## amorphous indium gallium zinc oxide with an atomic ratio of In:Ga:Zn = 1:3:6, Zn atom (bonded to 4 O; 3.81 Å from the defect) at an O vacancy (charge +2; the missing O was bonded to 2 Ga and 1 Zn; nearest metals Ga at 2.0 Å, Zn at 2.5 Å, Zn at 3.1 Å, Ga at 3.2 Å and Zn at 3.4 Å)
r²SCAN results
remark: such values missed their lab check; a learned potential made the glass; includes a lasting rearrangement of the glass
quadrupole coupling C_Q of ⁶⁷Zn: -21.7 MHz
field-gradient asymmetry η: 0.69

## amorphous ternary oxide containing gallium and zinc in a mole ratio of 1 to 1, Zn atom (bonded to 4 O; 3.23 Å from the defect) at an O vacancy holding two H (charge +2; as one H on metal and a hydroxyl; the missing O was bonded to 1 Ga and 2 Zn; nearest metals Ga at 1.7 Å, Zn at 2.1 Å, Zn at 2.1 Å, Zn at 2.9 Å and Zn at 3.8 Å)
LAK on r2SCAN geometries results
remark: such values missed their lab check; a learned potential made the glass; the sign means little, as η is near 1
quadrupole coupling C_Q of ⁶⁷Zn: 29.7 MHz

## amorphous ternary oxide containing gallium and zinc in a mole ratio of 1 to 2, Zn atom (bonded to 4 O and 1 H; to 4 O without the defect; 1.90 Å from the defect) at interstitial H (charge -1; as H on metal; nearest metals Zn at 1.7 Å, Zn at 1.8 Å, Zn at 1.9 Å, Zn at 2.6 Å and Zn at 3.3 Å)
LAK on r2SCAN geometries results
remark: such values missed their lab check; a learned potential made the glass; usually not the lowest form at this charge
quadrupole coupling C_Q of ⁶⁷Zn: 14.6 MHz

## amorphous ternary oxide containing indium and zinc in a mole ratio of 1 to 5, Zn atom (bonded to 5 O at 2.02 to 2.27 Å), defect-free, quenched sample 5
HSE06 on r2SCAN geometries results
remark: such values missed their lab check; a learned potential made the glass
quadrupole coupling C_Q of ⁶⁷Zn: -15.1 MHz

## amorphous ternary oxide containing gallium and zinc in a mole ratio of 1 to 5, Zn atom (bonded to 4 O; 3.75 Å from the defect) at interstitial H (charge -1; as a hydroxyl; nearest metals Zn at 2.3 Å, Zn at 2.3 Å, Zn at 2.4 Å, Zn at 2.4 Å and Zn at 2.5 Å)
r²SCAN results
remark: such values missed their lab check; a learned potential made the glass; it may ionize in a larger cell; metals trap two of the electrons, and in HSE06 such forms are almost never as stable as charge +1; includes a lasting rearrangement of the glass; the sign means little, as η is near 1
quadrupole coupling C_Q of ⁶⁷Zn: 8.9 MHz
field-gradient asymmetry η: 0.96

## amorphous indium gallium zinc oxide with an atomic ratio of In:Ga:Zn = 2:1:3, Zn atom (neighbours O at 1.98, 2.04, 2.05 and 2.07 Å; nearest metal Ga at 2.86 Å; 2.27 Å from the defect) at an O vacancy (charge +2; the missing O was bonded to 1 In, 1 Ga and 2 Zn; nearest metals Zn at 2.1 Å, Zn at 2.3 Å, In at 2.4 Å, Ga at 2.4 Å and Zn at 3.3 Å)
r²SCAN results
remark: such values missed their lab check; a learned potential made the glass
quadrupole coupling C_Q of ⁶⁷Zn: 46.9 MHz
field-gradient asymmetry η: 0.15